First-principles data

Q: What does r2SCAN+rVV10 give for a surface Ru atom (bonded to 9 Ru, and to Se of the adsorbate; 1.2 Å below the adsorbate-free surface's top heavy atom) beside intact adsorbed H2Se on O(2×2)/Ru(0001) surface with hcp-site O at 1/4 ML coverage (surface concentration Γ = 0.99 nm⁻²) (remark: at best metastable, as a reacted form is lower)?
A: The shortest bond length Ru-Ru is 2.58 Å, the longest bond length Ru-Ru is 2.72 Å and the bond length Ru-Se (to the adsorbate) is 2.52 Å.

Task: estimate the r2SCAN result for cleavage through a sheet of Y on Al sites in the (10-10) plane of AlN (P63mc) (wurtzite structure, 1.62 Y per nm² or 1 per 4 primitive cells of the plane, neutral cell, cut between atomic planes 1.79 Å apart, with Al and N outermost on both sides).
Answer: traction (at a rigid opening of 0.25 Å) 35.6 GPa, traction (at a rigid opening of 0.45 Å) 41.5 GPa, traction (at a rigid opening of 0.65 Å) 39.4 GPa, traction (at a rigid opening of 0.9 Å) 32.7 GPa, traction (at a rigid opening of 1.4 Å) 18.5 GPa and traction (at a rigid opening of 2.2 Å) 6.07 GPa

Q: What does r2SCAN give for the H-C pair (Hᵢ–C_O) in HfZrO₄ (hafnium zirconate) (Pc, monoclinic) (-1 charge state, polar o-phase, Hf and Zr ordered on alternate (001) planes, O site with O–Hf = 2.12–2.24 Å (×2) and O–Zr = 2.15–2.26 Å (×2))?
A: The Bader charge of Hf (one atom 2.1 Å from the defect's centre) is 2.55 e, the Bader charge of Zr (mean over 2 atoms 2.2 Å from the defect's centre) is 2.54 e, the Bader charge of O (one atom 2.3 Å from the defect's centre) is -1.33 e, the Bader charge of O (one atom 2.4 Å from the defect's centre) is -1.34 e, the Bader charge of O (mean over 2 atoms 2.6 Å from the defect's centre) is -1.33 e and the Bader charge of Hf (one atom 2.8 Å from the defect's centre) is 2.60 e.

Task: estimate the scalar-relativistic LDA result for a neutral K atom interacting with a neutral Re atom in vacuum (unrestricted formalism, lowest electronic state obtained) (remark: unlike r2SCAN's).
Answer: net number of unpaired spins (1.5 Å apart) 2, net number of unpaired spins (1.6 Å apart) 2, net number of unpaired spins (1.8 Å apart) 2 and net number of unpaired spins (2 Å apart) 2

Q: What does r2SCAN ΔSCF give for a Hf-site vacancy in hafnon (hafnium(IV) silicate) (charge -4, atom: O with 1 Si at 1.58 Å and 1 Hf at 2.05 Å, 2.2 Å from the defect) (remark: such values missed their lab check)?
A: The core-level O 1s binding-energy shift (relative to the perfect crystal) is -2.41 eV, the initial-state part of the O 1s shift (relative to the perfect crystal) is -2.45 eV and the final-state (screening) part of the O 1s shift (relative to the perfect crystal) is 0.04 eV.

Task: estimate the rev-vdW-DF2 result for cyclic C(CH₂CH₃)CH₂CH₂CH₂CH adsorbed on the Rh(111) surface (remark: this method missed its lab check).
Answer: adsorption energy (negative if bound) -1.43 eV and formation energy (against CH4(g) and H2(g)) 4.45 eV

Task: estimate the r2SCAN+rVV10 result for the etch step F(g) → F (on its neighbour Si), with the surface's Si-Si parted (the first reaction of F• near the Si-Si back bond of (*Si)2(*SiF)SiF) on Si(100)-(2×1), with one F on each dimer atom (1.18 nm² cell) (remark: this method missed its lab check on barriers; another bond may react more easily; no saddle was found; semilocal DFT tends to lower or remove radicals' barriers).
Answer: activation barrier (from the start of the path) 0.00 eV

Task: estimate the r2SCAN-D4//PBE0-D3(BJ) result for the gas-phase reaction AlH2(NEt2) → AlH + HNEt2 (remark: not checked against measurements).
Answer: reaction enthalpy at 298 K 227.5 kJ/mol

Task: estimate the r2SCAN+rVV10//rev-vdW-DF2 result for the elementary step *CHOH → *HCO + *H on the Ni/Si-terminated (010) facet of NiSi in the cell setting with b < a < c (remark: not checked against measurements).
Answer: reaction energy (each species adsorbed separately) -0.89 eV

Task: estimate the LAK on r2SCAN geometries result for a Zn atom (bonded to 4 O; 2.84 Å from the defect) at interstitial H (charge -1; as H on metal; nearest metals In at 1.8 Å, Zn at 2.0 Å, In at 2.2 Å, In at 2.7 Å and Zn at 2.8 Å) in InGaZnO₄ in the amorphous phase (remark: such values missed their lab check; a learned potential made the glass; usually not the lowest form at this charge).
Answer: quadrupole coupling C_Q of ⁶⁷Zn 26.9 MHz

Task: estimate the r2SCAN+rVV10 result for a free-standing (011̄2)-cut membrane of corundum-structured Al₂O₃ (R3̄c) comprising 8 cationic layers (planes indexed using lattice constants 4.8, 4.8, 13.0 Å, after adsorption of 1 NH₃ on each face of the 24 Å² cell) (remark: not checked against measurements).
Answer: change from the bulk in the spacing between cation layers 1 and 2 (counted from the surface, mean of both faces) -6.6 %, change from the bulk in the spacing between cation layers 2 and 3 (counted from the surface, mean of both faces) 2.0 %, change from the bulk in the spacing between cation layers 3 and 4 (counted from the surface, mean of both faces) -0.7 % and change from the bulk in the spacing between cation layers 4 and 5 (counted from the surface, mean of both faces) 0.1 %

Task: estimate the r2SCAN result for the H-C pair (Hᵢ–C_O) in alpha-quartz silicon(IV) oxide (most stable configuration of each charge state) (remark: not checked against measurements).
Answer: transition level above valence band (+1/0) 0.76 eV, pressure coefficient of the transition level's height above the valence band (+1/0) 42 meV/GPa and pressure coefficient of the transition level's depth below the conduction band (+1/0) 51 meV/GPa

Q: What does LAK on r2SCAN geometries give for an O atom (bonded to 2 In and 2 Zn; 2.62 Å from the defect) at an O vacancy (charge +2; the missing O was bonded to 1 In and 4 Zn; nearest metals Zn at 2.0 Å, Zn at 2.0 Å, In at 2.3 Å, Zn at 2.8 Å and Zn at 2.9 Å) in a-In-Zn-O (cation ratio In:Zn = 1:3) (remark: such values missed their lab check; a learned potential made the glass; the sign means little, as η is near 1)?
A: The quadrupole coupling C_Q of ¹⁷O is -2.23 MHz.

Task: estimate the ωB97M-V/C-PCM//B3LYP-D4 result for the aqueous cleavage of the Si-O bond of Si(OH)3-OAl(OH)3⁻ (a cluster model of a silicate of Al) by HF with H3O⁺ (1 M pre-complexed etchant, +3 explicit H2O, associative route) (remark: this method missed its lab check; includes the metal's uptake of water; the metal may hold too few waters; forms with a further bridge, which can be much lower, were left out).
Answer: Gibbs energy of the reactant complex relative to the separated reactants (25 °C) -57.6 kJ/mol, Gibbs energy of the first transition state relative to the separated reactants (Si-F forms, 25 °C) 3.9 kJ/mol, Gibbs energy of the first intermediate relative to the separated reactants (adduct, 25 °C) -13.4 kJ/mol, Gibbs energy of the second intermediate relative to the separated reactants (adduct, 25 °C) -41.9 kJ/mol, Gibbs energy of the third transition state relative to the separated reactants (H transfer, 25 °C) -14.8 kJ/mol and Gibbs energy of the third intermediate relative to the separated reactants (adduct, 25 °C) -26.7 kJ/mol

Task: estimate the r2SCAN+rVV10 result for Au adatom on freestanding monolayer 1T-SnSe₂.
Answer: most stable charge with Fermi level in mid gap 1 e

Task: estimate the r2SCAN+rVV10 result for a gain peak (mostly the antisymmetric C-H stretch of CH3 bonded to C; the 2nd highest in wavenumber of 3 such) in the infrared difference spectrum (after less before, reacting groups only, field normal to the surface, 20 cm-1 line width) of the step AsH2C(CH3)3(g) → AsHC(CH3)3* + H* (at two bonded surface atoms (bare Al and bare As)) on clean AlAs(110) (1.4 nm² supercell) (remark: the product may have lower forms).
Answer: harmonic wavenumber 3061 cm-1

Task: estimate the r2SCAN with semicore states result for a Zn atom (bonded to 4 O at 1.90 to 2.12 Å) in a-In–Ga–Zn–O with cation ratio In:Ga:Zn = 2:1:2 (pristine structure from quench run 2) (remark: such values missed their lab check; a learned potential made the glass).
Answer: quadrupole coupling C_Q of ⁶⁷Zn -27.7 MHz

Task: estimate the transition-state theory on optB88-vdW//r2SCAN+rVV10 result for the reaction aniline → NHPh* + H* (by N-H scission) on aminated (001) facet of monoclinic HfO₂ with bridge sites occupied by NH₂ at 3.8 groups/nm² and OH at 3.8 groups/nm² (surface cell area 1.06 nm², p = 10 Pa) (remark: r2SCAN+rVV10 missed its lab check on sticking probabilities; the slab has a lower form; with estimated vibrations).
Answer: log10 of the rate constant of the reaction from the adsorbed state in s⁻¹ (250 °C) 6.1

Task: estimate the r2SCAN+rVV10 result for initially bare bixbyite In2O3(111), after replacing 0.6 O per nm² by S (surface unit cell of 1.78 nm²).
Answer: mean Bader charge (added S bonded to 3 In) -0.91 e and mean S-In bond length (added S bonded to 3 In) 2.525 Å

Task: estimate the HSE06 ΔSCF on r2SCAN geometries result for an In atom (neighbours O at 2.09, 2.09, 2.10, 2.13 and 2.15 Å; nearest metal Ga at 3.20 Å; 2.33 Å from the defect) at an O vacancy (charge +2; the missing O was bonded to 3 In and 1 Ga; nearest metals Ga at 2.0 Å, In at 2.3 Å, In at 2.5 Å, In at 2.7 Å and In at 3.3 Å) in amorphous In-Ga oxide (In:Ga = 1:1) (remark: not checked against measurements; a learned potential made the glass; without the cell's charged background, about 0.2 eV higher per unit of positive charge).
Answer: core-level In 3d binding-energy shift (relative to its element's mean in the defect-free film) -0.01 eV

Task: estimate the harmonic transition-state theory on rev-vdW-DF2 result for the reaction Mo((CH3)3CN)* → Mo* + (CH3)3CN* on Mo(110) precovered with 10.7 O per nm² (1.12 nm² cell) (remark: this method missed its lab check on clean surfaces' barriers; the layer rearranges into a higher form than its reference, and a lower one may exist; the layer has a lower arrangement that the search missed; no saddle, and the path may rise further).
Answer: log10 of the forward rate constant in s⁻¹ (200 °C) 8.9, log10 of the forward rate constant in s⁻¹ (300 °C) 9.4 and log10 of the forward rate constant in s⁻¹ (400 °C) 9.8

Q: What does HSE06 + Boltzmann transport with a constant mean free path give for SrIrGe₃ (I4mm, tetragonal) (relaxed using the r2SCAN functional) (remark: the same calculation in r2SCAN missed its lab check; the mean Hall coefficient's sign depends on the scattering that is assumed)?
A: The ordinary weak-field Hall coefficient at 295 K (negative if electron-like) (field along a) is -0.335 ×10⁻¹⁰ m³/C, the ordinary weak-field Hall coefficient at 295 K (negative if electron-like) (field along c) is 0.871 ×10⁻¹⁰ m³/C and the ordinary weak-field Hall coefficient at 295 K (negative if electron-like) (averaged over directions) is 0.067 ×10⁻¹⁰ m³/C.

Q: What does rev-vdW-DF2 give for CoCp adsorbed on Si-terminated CoSi2(111) precovered with 2.0 Co(Cp) per nm² (1.49 nm² surface supercell) (remark: this method missed its lab check on clean surfaces)?
A: The formation energy (against Co(s), CH4(g) and H2(g)) is 4.56 eV.

Task: estimate the r2SCAN result for rhodium interstitial in amorphous Zr₄₁Si₁₁N₄₈ (relaxation started from the biggest holes in the network, averaged over sites) (remark: this method missed its lab check; a learned potential made the glass; single hops understate the barrier to diffusion).
Answer: barrier of the easiest single hop 1.06 eV and solution energy at the easiest hop's saddle (against bulk Rh) 0.84 eV